When ordered K0.5Li0.5SnCl3 (No. 1) is calculated with r²SCAN+rVV10, the band centre from the valence band top (filled shells, Cl 3p) is -2.31 eV.
When CuLiS2SeZr (No. 63) is calculated with r2SCAN, the band centre from the valence band top (filled shells, S 3p) is -3.69 eV.
We ran r2SCAN on AsBePSn (No. 24) and found that its band centre from the valence band top (filled shells, As 4p) is -3.00 eV, its electrons per atom (filled shells, P 3p) is 3.6 and its band centre from the valence band top (filled shells, P 3p) is -3.22 eV.
When I7Na2RbSn2 (No. 44) is calculated with r²SCAN+rVV10, the band centre from the valence band top (filled shells, I 5p) is -2.55 eV.
We ran r²SCAN+rVV10 on Bi3K5Sn (No. 14) and found that its band centre from the valence band top (filled shells, Bi 6s) is -10.02 eV, its electrons per atom (filled shells, Bi 6p) is 4.2 and its band centre from the valence band top (filled shells, Bi 6p) is -1.10 eV.
When Br8Pb2Tc (No. 12) is calculated with r²SCAN+rVV10, the band centre from the valence band top (filled shells, Br 4p) is -1.98 eV.
When Cl2Ga2I6Pt (No. 12) is calculated with r²SCAN+rVV10, the band centre from the valence band top (filled shells, I 5p) is -2.03 eV, the electrons per atom (filled shells, Cl 3p) is 5.4 and the band centre from the valence band top (filled shells, Cl 3p) is -2.47 eV.
We ran r²SCAN+rVV10 on Ag2Cl12Pb5 (No. 12) and found that its band centre from the valence band top (filled shells, Cl 3p) is -2.98 eV.
When AsBrCl6Cu (No. 1) is calculated with r²SCAN+U+rVV10, the band centre from the valence band top (filled shells, Br 4p) is -1.62 eV, the electrons per atom (filled shells, Cl 3p) is 5.3 and the band centre from the valence band top (filled shells, Cl 3p) is -2.27 eV.
When AgCsS3U (No. 63) is calculated with r²SCAN+rVV10, the band centre from the valence band top (filled shells, U 5f) is -0.79 eV, the electrons per atom (filled shells, S 3p) is 4.7 and the band centre from the valence band top (filled shells, S 3p) is -2.96 eV.
When AcLa2Te6Tl3 (No. 12) is calculated with r²SCAN+rVV10, the band centre from the valence band top (filled shells, Te 5p) is -2.03 eV.
When Na3ScTe6U2 (No. 12) is calculated with r²SCAN+rVV10, the band centre from the valence band top (filled shells, Te 5s) is -11.19 eV, the electrons per atom (filled shells, Te 5p) is 4.7 and the band centre from the valence band top (filled shells, Te 5p) is -2.80 eV.
We ran r²SCAN+rVV10 on InNaTe (No. 63) and found that its band centre from the valence band top (filled shells, Te 5p) is -2.98 eV.
When CsCuNpSe3 (No. 63) is calculated with r²SCAN+rVV10, the band centre from the valence band top (filled shells, Np 5f) is -0.76 eV, the electrons per atom (filled shells, Se 4p) is 4.6 and the band centre from the valence band top (filled shells, Se 4p) is -2.30 eV.
We ran r²SCAN+rVV10 on I4InK3 (No. 65) and found that its band centre from the valence band top (filled shells, I 5p) is -1.67 eV.
When CeRb2S4Sn (No. 10) is calculated with r²SCAN+rVV10, the band centre from the valence band top (filled shells, Sn 5s) is -5.07 eV, the electrons per atom (filled shells, Sn 5p) is 1.6, the electrons per atom (filled shells, S 3p) is 4.8 and the band centre from the valence band top (filled shells, S 3p) is -2.45 eV.
We ran r²SCAN+rVV10 on Br6Cs2KYb (No. 225) and found that its band centre from the valence band top (filled shells, Yb 4f) is -1.59 eV, its electrons per atom (filled shells, Br 4p) is 5.5 and its band centre from the valence band top (filled shells, Br 4p) is -1.01 eV.
We ran r²SCAN+rVV10 on Br9Mg2Rb3Sn (No. 164) and found that its band centre from the valence band top (filled shells, Br 4p) is -2.26 eV.
We ran r2SCAN on Ag3Ge5P6 (I-43m) and found that its band centre from the valence band top (filled shells, P 3p) is -3.89 eV.
When Br8I2RbU (No. 2) is calculated with r²SCAN+rVV10, the band centre from the valence band top (filled shells, I 5p) is -1.41 eV, the electrons per atom (filled shells, Br 4p) is 5.2 and the band centre from the valence band top (filled shells, Br 4p) is -1.95 eV.
When Cs3Pb2I3Cl4 (Immm) is calculated with r²SCAN+rVV10, the band centre from the valence band top (filled shells, I 5p) is -1.79 eV, the electrons per atom (filled shells, Cl 3p) is 5.6 and the band centre from the valence band top (filled shells, Cl 3p) is -2.44 eV.
When Gd2Ag2SeS3 (Cm) is calculated with r2SCAN, the band centre from the valence band top (filled shells, Se 4p) is -2.48 eV, the electrons per atom (filled shells, S 3p) is 4.8 and the band centre from the valence band top (filled shells, S 3p) is -2.87 eV.
When AsCdClSe2 (No. 12) is calculated with r²SCAN+rVV10, the band centre from the valence band top (filled shells, Se 4p) is -2.65 eV, the electrons per atom (filled shells, Cl 3p) is 5.7 and the band centre from the valence band top (filled shells, Cl 3p) is -2.63 eV.
When GaTeSe2 (P1) is calculated with r²SCAN+rVV10, the band centre from the valence band top (filled shells, Te 5p) is -3.31 eV, the electrons per atom (filled shells, Se 4p) is 4.4 and the band centre from the valence band top (filled shells, Se 4p) is -3.41 eV.
We ran r²SCAN+rVV10 on ordered GeSe0.875S0.125 (No. 2) and found that its band centre from the valence band top (filled shells, S 3p) is -3.58 eV.
When CGd2I2 (No. 164) is calculated with r²SCAN+rVV10, the band centre from the valence band top (filled shells, I 5p) is -2.60 eV.
We ran r²SCAN+rVV10 on KH2SCl (Pmma) and found that its band centre from the valence band top (filled shells, Cl 3p) is -0.97 eV.
When PaHTeS (R3m) is calculated with r²SCAN+rVV10, the band centre from the valence band top (filled shells, Te 5s) is -9.80 eV, the electrons per atom (filled shells, Te 5p) is 4.0, the band centre from the valence band top (filled shells, Te 5p) is -1.23 eV, the electrons per atom (filled shells, S 3p) is 4.3 and the band centre from the valence band top (filled shells, S 3p) is -2.52 eV.
When BaIn2P2 (No. 10) is calculated with r²SCAN+rVV10, the band centre from the valence band top (filled shells, P 3p) is -2.59 eV.
When Ac3S8ScTl4 (No. 166) is calculated with r²SCAN+rVV10, the band centre from the valence band top (filled shells, Ac 5f) is -3.13 eV, the electrons per atom (filled shells, S 3p) is 4.7 and the band centre from the valence band top (filled shells, S 3p) is -2.19 eV.
We ran r²SCAN+rVV10 on Cl8PbRb3Tl3 (No. 166) and found that its band centre from the valence band top (filled shells, Pb 6s) is -5.66 eV, its electrons per atom (filled shells, Pb 6p) is 1.3, its electrons per atom (filled shells, Cl 3p) is 5.6 and its band centre from the valence band top (filled shells, Cl 3p) is -1.44 eV.
When chalcopyrite lithium indium telluride is calculated with r²SCAN+rVV10, the band centre from the valence band top (filled shells, Te 5p) is -1.62 eV.